* a single Pt adatom on monolayer WS2 under 3% of biaxial tension: PBEsol (remark: the same calculation in r2SCAN+rVV10 missed its lab check on metal adatoms) adsorption energy from the free atom (negative if bound) -3.541 eV
* individual B atom on the (111) surface of Pt: PBEsol (remark: not checked against measurements) adsorption energy from the free atom (negative if bound) -7.102 eV
* single zirconium adatom on the clean (001) face of tetragonal W$_2$N isostructural with β-Mo$_2$N: rev-vdW-DF2 (remark: the same calculation in r2SCAN+rVV10 missed its lab check on metal adatoms; the surface is metastable, as it has a lower form) adsorption energy from the free atom (negative if bound) -6.257 eV
* one Pt adatom on the Cu(100) surface biaxially compressed by 3%: PBEsol (remark: the same calculation in r2SCAN+rVV10 missed its lab check on metal adatoms) adsorption energy from the free atom (negative if bound) -5.525 eV
* single Na adatom on H-terminated Si(111) (one H per surface Si atom): PBEsol (remark: the same calculation in r2SCAN+rVV10 missed its lab check on metal adatoms) adsorption energy from the free atom (negative if bound) -1.019 eV
* a single W adatom on two layers of pseudomorphic Cu on Ru(0001): r²SCAN+rVV10 (remark: this method missed its lab check on metal adatoms; the adatom is metastable, as it's lower once it enters or rearranges the surface; it's partly embedded in the top layer; functionals disagree on its spin; the added element's arrangement is assumed) adsorption energy from the free atom (negative if bound) -3.525 eV
* single Au adatom on Au(111) with the in-plane lattice expanded by 3% in both directions: RPBE (remark: the same calculation in r2SCAN+rVV10 missed its lab check on metal adatoms) adsorption energy from the free atom (negative if bound) -2.179 eV
* a single Cr adatom on bare β-Mo2N(001): rev-vdW-DF2 (remark: the same calculation in r2SCAN+rVV10 missed its lab check on metal adatoms) adsorption energy from the free atom (negative if bound) -2.645 eV
* a single Ti adatom on Hf(0001): r²SCAN+rVV10 (remark: this method missed its lab check on metal adatoms; the slab's magnetism may be an artefact) adsorption energy from the free atom (negative if bound) -4.038 eV
* a single Mg adatom on monolayer 1T-ZrS2: r²SCAN+rVV10 (remark: this method missed its lab check on metal adatoms; may depend on the cell and k-mesh) adsorption energy from the free atom (negative if bound) -2.043 eV
* a single Au adatom on bare RuAl(110): RPBE (remark: the same calculation in r2SCAN+rVV10 missed its lab check on metal adatoms) adsorption energy from the free atom (negative if bound) -2.683 eV
* a single Ag adatom on bare RuO2(110): r²SCAN+rVV10 (remark: this method missed its lab check on metal adatoms; the slab's magnetism may be an artefact) adsorption energy from the free atom (negative if bound) -1.717 eV
* one adsorbed Y atom on the bare (10$\bar{1}$0) surface of AlN: r²SCAN+rVV10 (remark: this method missed its lab check on metal adatoms) adsorption energy from the free atom (negative if bound) -4.441 eV
* one Mn adatom on the Ir(111) surface biaxially compressed by 3%: PBEsol (remark: the same calculation in r2SCAN+rVV10 missed its lab check on metal adatoms) adsorption energy from the free atom (negative if bound) -4.029 eV
* single Co adatom on Al(111) with 0.25 ML Mo substituted into the top layer: PBEsol (remark: the same calculation in r2SCAN+rVV10 missed its lab check on metal adatoms; the adatom is metastable, as it's lower once it enters or rearranges the surface; the adatom is partly embedded, or the surface buckles under it; functionals disagree on its spin; the added element's arrangement is assumed) adsorption energy from the free atom (negative if bound) -4.970 eV
* individual Re atom on the (100) surface of W: RPBE (remark: the same calculation in r2SCAN+rVV10 missed its lab check on metal adatoms) adsorption energy from the free atom (negative if bound) -6.880 eV